First-principles data

[PBEsol at r2SCAN's lattice] hafnium(IV) oxide (Pca21), Si–O complex (Si_Hf–O_i), C1 geometry, q = 0 (remark: the structure may be metastable in r2SCAN): d(O–O) at the defect = 1.427 Å, mean separation of the defect's silicon atom from 2 neighbouring oxygen atoms = 1.769 Å